Formula; Case; Functional; Minimum adsorbate–surface Mo–Mo distance [Å]
clean Mo(110) surface; "MoOF4 adsorbed on a full inhibitor layer of acetylacetone (enol) (bound by Hacac → C5H7O2* + ½ H2; 3.3 per nm²), less one molecule per cell,, 1.54 nm² cell"; r2SCAN+rVV10; 2.67